Calculated properties

r2SCAN+U gives Al1 O6 V1 W1 in P-31c an in-plane (ab) hole effective mass of 3.2 m_e and an effective hole mass along the crystallographic c axis of 34 m_e.
r2SCAN+U gives Rb2CaFeF6 in I4/mmm an in-plane (ab) hole effective mass of 23 m_e.
DFT (r2SCAN) gives epsilon-Bi2O3 in Pccn an effective hole mass parallel to b of 0.64 m_e, an a-axis hole effective mass of 1.7 m_e and an effective hole mass along the crystallographic c axis of 4.3 m_e.
r2SCAN+rVV10 predicts that ordered Sn0.2Ge0.8Te0.8Se0.2 in R3m has an in-plane (ab) hole effective mass of 0.15 m_e and an effective hole mass along the crystallographic c axis of 0.23 m_e.
r2SCAN+rVV10 predicts that Bi7 Cs3 Se12 in Cm has an effective hole mass parallel to b of 0.25 m_e, an effective hole mass along the crystallographic c axis of 0.41 m_e and a hole effective mass along a* of 14 m_e.
r2SCAN+rVV10 predicts that Ga1 P1 Se4 in C2/c has a hole effective mass m_h* at 10° from the (100) normal of 2.3 m_e, a valence-band hole effective mass at an angle of 10° to c of 2.7 m_e and an effective hole mass parallel to b of 3.3 m_e.
r2SCAN+U predicts that Co2SiO4 (cobalt orthosilicate) in Imma has an effective hole mass along the crystallographic c axis of 15 m_e and an a-axis hole effective mass of 20 m_e.
r2SCAN+U gives MgV4O4(PO4)4 in P-1 an effective mass of holes at an angle of 19° to [11−1] of 2.0 m_e, a valence-band hole effective mass at an angle of 16° to a of 2.4 m_e and an effective mass of holes at an angle of 4° to [111] of 7.7 m_e.
DFT (r2SCAN) gives B2 Ca1 S4 in R-3 an in-plane (ab) hole effective mass of 4.8 m_e and an effective hole mass along the crystallographic c axis of 1.6 m_e.
r2SCAN+rVV10 predicts that Ba2ZnGeO in P21/m has an effective hole mass parallel to b of 0.11 m_e, an effective hole mass along the crystallographic c axis of 2.1 m_e and a hole effective mass along a* of 6.6 m_e.
DFT (r2SCAN) gives CsN3O4 (cesium dinitramide) in Pca21 an effective hole mass along the crystallographic c axis of 14 m_e.
r2SCAN+rVV10 predicts that Ba2 Cr1 In1 Te5 in Cmc21 has an effective hole mass along the crystallographic c axis of 0.30 m_e, an a-axis hole effective mass of 0.41 m_e and an effective hole mass parallel to b of 43 m_e.